crystal	symmetry	case	functional	remark	quadrupolar coupling constant of ⁹¹Zr [MHz]
monoclinic ZrO2	-	nickel at the zirconium position (Ni_Zr), charge -1, spin 1/2, about C1 symmetry, nucleus: Zr with 7 O at 2.05 to 2.30 Å, 3.8 Å from the atom with the most spin	PBEsol on HSE06 geometries	not checked against measurements	-27.3
ordered Hf0.5Zr0.5O2	Pc	pair made of tungsten at the hafnium position and fluorine at the oxygen position (W_Hf–F_O), polar orthorhombic phase, Hf and Zr in alternate (001) planes, charge 0, spin 3/2, on the O site with 2 Hf and 1 Zr at a mean 2.11 Å, about C1 symmetry, nucleus: Zr with 7 O at 2.04 to 2.25 Å, 3.35 Å from the atom with the most spin	DD-PBE0 on HSE06 geometries	not checked against measurements	15.7